Simulation summary

According to DFT (PBE), OsSi$_{2}$ in Fm$\bar{3}$m has a net spin moment of 0.0 Bohr magnetons per atom.
At the r2SCAN meta-GGA level, Zr5Ga3 in P63/mcm shows a net spin moment of 0.1 Bohr magnetons per atom.
At the r2SCAN meta-GGA level, Zr2ZnH2 in I4/mmm shows a net spin moment of 0.0 Bohr magnetons per atom.
At the r2SCAN meta-GGA level, LaNiAs in P$\bar{6}$m2 shows a net spin moment of 0.0 Bohr magnetons per atom.
At the r2SCAN meta-GGA level, Ba5NiZn2 in Fmmm shows a net spin moment of 0.0 Bohr magnetons per atom.
At the DFT (PBE) level, ZnOs₆B₃ in P-6m2 shows a net spin moment of 0.0 Bohr magnetons per atom.
At the r²SCAN+rVV10 level, TlF in P6$_{3}$/m shows a net spin moment of 0.0 Bohr magnetons per atom.
According to DFT (PBE), CsCl-type UBi has a net spin moment of 1.5 Bohr magnetons per atom.
According to r2SCAN meta-GGA, HgTe in C2/c has a net spin moment of 0.0 Bohr magnetons per atom.
At the r²SCAN+U level, Mg$_{2}$FeTcO$_{6}$ in R3 shows a net spin moment of 0.3 Bohr magnetons per atom.
According to r2SCAN meta-GGA, AcMnSi in P4/nmm has a net spin moment of 0.0 Bohr magnetons per atom.
According to r2SCAN meta-GGA, RbFe(CO$_{3}$)$_{2}$ in R$\bar{3}$m has a net spin moment of 0.0 Bohr magnetons per atom.
According to DFT (PBE), CeIr$_{3}$ in Pm$\bar{3}$m has a net spin moment of 0.0 Bohr magnetons per atom.
According to r2SCAN meta-GGA, K3Ca2H7 in I4/mmm has a net spin moment of 0.0 Bohr magnetons per atom.
According to r2SCAN meta-GGA, Gd$_{2}$Rh$_{11}$H$_{7}$ in P4/mmm has a net spin moment of 0.0 Bohr magnetons per atom.
According to r2SCAN meta-GGA, LuCr2Ge2 in I4/mmm has a net spin moment of 0.0 Bohr magnetons per atom.
According to r2SCAN meta-GGA, KPdF$_{6}$ in R$\bar{3}$ has a net spin moment of 0.1 Bohr magnetons per atom.
According to r2SCAN meta-GGA, KVO3·H2O in Pnma has a net spin moment of 0.0 Bohr magnetons per atom.
According to r2SCAN meta-GGA, NaRhPb$_{4}$ in I4/mcm has a net spin moment of 0.0 Bohr magnetons per atom.
At the r2SCAN meta-GGA level, LiOsIF$_{5}$ in P4/n shows a net spin moment of 0.0 Bohr magnetons per atom.
At the r2SCAN meta-GGA level, GdNiSn in F$\bar{4}$3m shows a net spin moment of 2.6 Bohr magnetons per atom.
According to r2SCAN meta-GGA, NaYHg4O4 in C2/c has a net spin moment of 0.0 Bohr magnetons per atom.
According to HSEsol, Ra2SnBr3Cl3 in P31m has a net spin moment of 0.0 Bohr magnetons per atom.
At the r2SCAN meta-GGA level, PbGd$_{2}$O$_{2}$ in I4/mmm shows a net spin moment of 0.0 Bohr magnetons per atom.
At the r2SCAN meta-GGA level, LaMgNi8B2 in P6/mmm shows a net spin moment of 0.0 Bohr magnetons per atom.
According to DFT (PBE), PuPdSn in P-62m has a net spin moment of 0.0 Bohr magnetons per atom.
At the r2SCAN meta-GGA level, K$_{4}$Cu$_{2}$Sb$_{3}$Te$_{8}$ in R3m shows a net spin moment of 0.0 Bohr magnetons per atom.
At the r²SCAN+rVV10 level, K$_{2}$LiCrBr$_{6}$ in P$\bar{3}$m1 shows a net spin moment of 0.0 Bohr magnetons per atom.
According to r2SCAN meta-GGA, Ni in Fm-3m has a net spin moment of 0.7 Bohr magnetons per atom. As measured, Ni (Fm-3m) has a saturation moment per atom of 0.6 μB (bulk).
According to BEEF-vdW, Y$_{2}$ZnGe in I$\bar{4}$m2 has a net spin moment of 0.1 Bohr magnetons per atom.
According to r2SCAN meta-GGA, Ag$_{2}$ICl in R32 has a net spin moment of 0.0 Bohr magnetons per atom.
According to r2SCAN meta-GGA, Zn$_{3}$MnS$_{4}$ in P3m1 has a net spin moment of 0.0 Bohr magnetons per atom.